Calculated properties

With r²SCAN+D3(BJ), we obtain for Hf2S4Te2Zr (C2/m, no. 12) a computed bandgap of 0.15 eV.

With r²SCAN, we obtain for the (11-20) surface of SrAl2As2 (P63/mmc) (6.0 Å film) an average nearest-neighbor distance of 2.544 Å, a geometric slab thickness excluding atomic radii of 4.312 Å and a shortest interatomic distance of 2.371 Å.

With LDA, we obtain for Ga substituting for B (site 4 of 4) in TiNb3B4 (Pmm2) (1 in 16) (remark: doubtful: it includes the strain energy of another functional's geometry) a ΔE_sub of 2.28 eV.

Calculations on Al2Cu4Ni (Cm, no. 8) with EAM (force field) yield a frequency of the lowest Γ-point optical mode (negative values denote imaginary frequencies) of 98.88 cm⁻¹.